First-principles data

Mg5PtV12O36 (magnesium platinum vanadium oxide) (P-1); G0W0 with the Bethe-Salpeter equation (from r2SCAN); theoretical optical band gap (G0W0-BSE): 1.39 eV; theoretical excitonic binding energy entering the optical bandgap: 0.75 eV
MgTi2N3 (magnesium titanium nitride) (P-3m1); DFT-PBEsol; net magnetic moment μ: 0.00 μB/atom
CdZn3O4 (cadmium zinc oxide) (Pmn2_1); DFT-r2SCAN; net magnetic moment μ: 0.00 μB/atom
RuOF2 (Cc); DFT-r2SCAN; net magnetic moment μ: 0.00 μB/atom
intermetallic MnGaAl2 (I4/mmm); r2SCAN, from the Fermi surface; average Drude plasma frequency: 4.14 eV
HfN (hafnium nitride) (P6_3/mmc), NM calculation; DFT-r2SCAN; formation enthalpy: -1.92 eV atom⁻¹; vs lab value: HfN (Fm-3m): formation enthalpy -369.3 kJ/mol (298 K)
Sn4In7Zn4MoSb16 (P-4), (100) surface; r2SCAN+rVV10; E_surf: 0.58 J m⁻²
Zn2Ga2O5 (zinc gallium oxide) (Cmcm); DFT-r2SCAN; average volume per atom: 11.1 Å3/atom